Task: estimate the non-spin-polarized r2SCAN+rVV10//rev-vdW-DF2 result for HCN dissociation into CH and N on PtSi(011) (remark: the same calculation in rev-vdW-DF2 missed its lab check; these minima needn't be the lowest).
Answer: forward barrier from the local minimum just before the transition state 0.677 eV and reverse barrier from the local minimum just after the transition state 1.106 eV